| Formula | Case | Method | Remark | ΔE_seg (bulk Mo substitutional reference, negative = exothermic segregation) [eV] |
|---|---|---|---|---|
| Cu at the Σ17 (530)[001] symmetric tilt grain boundary in bcc Mo | substituting on the most compressed Mo site, one solute atom per 0.87 nm² | r2SCAN meta-GGA | this method missed its lab check | -0.58 |